At the r²SCAN ΔSCF on r²SCAN+rVV10 geometries level, an N atom (in C6H6N; bonded to H and C, and to 2 Al of the surface; donating 2 H bonds to O) of the adsorbed product of the step OH* + aniline → NHPh* + H2O on hydroxylated α-Al₂O₃(0001) (15.3 bridging OH/nm²) (surface coverage 0.73 nm⁻²) (remark: the product may have lower forms) shows a core-level N 1s binding energy (from the vacuum level of the adsorbate-free surface, calibrated to one measured line) of 401.53 eV.

At the PBEsol ΔSCF on r²SCAN+rVV10 geometries level, an N atom (bonded to 2 H and C, and to Al of the surface) of intact adsorbed aniline on clean Al(111) (surface coverage 0.91 nm⁻²) (remark: its lab check passed, but had no case like this) shows a core-level N 1s binding energy (from the Fermi level, calibrated to one measured line) of 400.79 eV.

According to HSE06 ΔSCF on r²SCAN+rVV10 geometries, an N atom (in a molecule with no bond to the surface; bonded to 2 H and C; accepting an H bond from O) of intact adsorbed (3-aminopropyl)triethoxysilane on OH-terminated amorphous SiO₂ (4.1 OH nm⁻²) (surface coverage 0.69 nm⁻²) (remark: its lab check passed, but had no case like this; one small patch, and a learned potential made the glass; the surface is metastable, as it has a lower form) has a core-level N 1s binding energy (from the vacuum level of the adsorbate-free surface, calibrated to one measured line) of 405.10 eV.

According to r²SCAN ΔSCF on r²SCAN+rVV10 geometries, a surface N atom (bonded to 2 Si, and to Zr of the adsorbate; 0.3 Å below the adsorbate-free surface's top heavy atom; one of 3 alike) beside intact adsorbed ZrCl4 on adsorbate-free β-Si₃N₄(0001) (surface coverage 0.67 nm⁻²) (remark: its lab check passed, but had no case like this; the surface is metastable, as it has a lower form) has a core-level N 1s binding energy (from the vacuum level of the adsorbate-free surface, calibrated to one measured line) of 402.27 eV, a core-level N 1s binding-energy shift (relative to the substrate's own line) of -0.36 eV, an initial-state part of the N 1s shift (relative to the substrate's own line) of -0.04 eV and a final-state (screening) part of the N 1s shift (relative to the substrate's own line) of -0.32 eV.

According to r²SCAN ΔSCF on r²SCAN+rVV10 geometries, an N atom (bonded to 2 C and Hf) of intact adsorbed HfCp(NMe2)3 on clean C54 TiSi₂(001) surface (surface coverage 0.64 nm⁻²) (remark: its lab check passed, but had no case like this; the thin slab distorts; the surface is metastable, as it has a lower form; partly dissociated, with a bond stretched by over 18%; the hole is probably overscreened in this small cell; a charge-transfer final state, so the main line may lie higher) has a core-level N 1s binding energy (from the Fermi level, calibrated to one measured line) of 398.08 eV.

According to PBEsol ΔSCF on r²SCAN+rVV10 geometries, an N atom (bonded to 3 C, and to W of the surface; one of 2 alike) of intact adsorbed 1,3-dimethylimidazol-2-ylidene on clean W(110) (surface coverage 0.88 nm⁻²) (remark: its lab check passed, but had no case like this) has a core-level N 1s binding energy (from the Fermi level, calibrated to one measured line) of 400.34 eV.

At the PBEsol ΔSCF on r²SCAN+rVV10 geometries level, a surface N atom (bonded to 5 Ti, and to Al of the adsorbate; 0.2 Å above the adsorbate-free surface's top heavy atom) beside intact adsorbed AlCl3 on bare TiN(100) (coverage 0.86 per nm²) (remark: its lab check passed, but had no case like this) shows a core-level N 1s binding energy (from the Fermi level, calibrated to one measured line) of 397.51 eV and a core-level N 1s binding-energy shift (relative to the substrate's own line) of 0.08 eV.

At the PBEsol ΔSCF on r²SCAN+rVV10 geometries level, an N atom (bonded to 2 H and N) of gaseous 1,1-dimethylhydrazine (Me2NNH2) (molecule in vacuo) shows a core-level N 1s binding energy (from the vacuum level, calibrated to one measured line) of 405.56 eV and a core-level N 1s binding-energy shift (relative to N bonded to 3 H in gaseous NH3) of 0.04 eV.